Simulation summary

With DFT (r2SCAN), we obtain for RuRe₂O₆ (Pbcn, no. 60) a maximum atomic magnetic moment μ_max of 0.20 μB, a magnetic polarization J of 0.00 T, an abs((N_↑ − N_↓)/(N_↑ + N_↓)) at EF of 0.00 % and a lowest energy among non-FM spin configurations, referenced to FM of -5 meV per magnetic atom.

Calculations on Y₇B₃ (Cmcm, no. 63) with DFT (r2SCAN) yield a maximum atomic magnetic moment μ_max of 0.08 μB, a magnetic polarization J of 0.00 T, an abs((N_↑ − N_↓)/(N_↑ + N_↓)) at EF of 0.00 % and a lowest energy among non-FM spin configurations, referenced to FM of -48 meV per magnetic atom.